With r²SCAN, we obtain for an O atom (bonded to 4 In at 2.17 to 2.23 Å) in non-crystalline In-Zn oxide of metal composition In:Zn = 2:1 (pristine structure from quench run 3) (remark: such values missed their lab check; a learned potential made the glass; the sign means little, as η is near 1) a quadrupole coupling C_Q of ¹⁷O of 2.27 MHz and a field-gradient asymmetry η of 0.98. Calculations on an O atom (bonded to 1 In and 2 Ga; to 2 In and 2 Ga without the defect; 2.19 Å from the defect) at an O vacancy holding two H (charge 0; as two H on metals; the missing O was bonded to 2 In and 2 Ga; nearest metals Ga at 2.2 Å, In at 2.3 Å, In at 2.4 Å, Ga at 2.5 Å and In at 3.4 Å) in a-In–Ga–Zn–O with cation ratio In:Ga:Zn = 2:3:1 with LAK on r²SCAN geometries (remark: such values missed their lab check; a learned potential made the glass) yield a quadrupole coupling C_Q of ¹⁷O of 5.38 MHz. Calculations on an O atom (bonded to 4 In; 3.64 Å from the defect) at interstitial H (charge -1; as a hydroxyl; nearest metals Zn at 2.6 Å, In at 2.6 Å, In at 2.7 Å, In at 2.8 Å and In at 2.8 Å) in non-crystalline In-Zn oxide of metal composition In:Zn = 5:1 with r²SCAN (remark: such values missed their lab check; a learned potential made the glass; it may ionize in a larger cell; metals trap two of the electrons, and in HSE06 such forms are almost never as stable as charge +1; includes a lasting rearrangement of the glass) yield a quadrupole coupling C_Q of ¹⁷O of -1.16 MHz and a field-gradient asymmetry η of 0.61. Calculations on an O atom (bonded to 4 In; 3.21 Å from the defect) at interstitial H (charge -1; as H on metal; nearest metals In at 1.9 Å, In at 2.0 Å, In at 2.9 Å, In at 3.3 Å and In at 3.4 Å) in amorphous In<sub>2</sub>O<sub>3</sub> (a-In<sub>2</sub>O<sub>3</sub>) with r²SCAN (remark: such values missed their lab check; a learned potential made the glass; the structure isn't a minimum in HSE06; usually not the lowest form at this charge) yield a quadrupole coupling C_Q of ¹⁷O of -2.44 MHz and a field-gradient asymmetry η of 0.59.